{"formula": "CoPdGe4", "sg": "R-3m", "case": "gallium substitutional on cobalt (GaCo), 1 of 4 replaced", "xc": "r2SCAN", "density of states within about 0.4 eV of the Fermi level [states/eV per atom]": 0.368}
{"formula": "Hf6PtIn2", "sg": "P-62m", "case": "neutral Pt-on-In antisite, 27-atom cell", "xc": "r2SCAN", "density of states within about 0.4 eV of the Fermi level [states/eV per atom]": 0.831}
{"formula": "Ag3SiTe4", "sg": "I-42m", "case": "bromine substitutional on tellurium (BrTe), 1 of 16 replaced", "xc": "HSE06", "density of states within about 0.4 eV of the Fermi level [states/eV per atom]": 0.426}
{"formula": "Zr3Ru4Ga", "sg": "P4/mmm", "xc": "PBEsol", "density of states within about 0.4 eV of the Fermi level [states/eV per atom]": 0.323}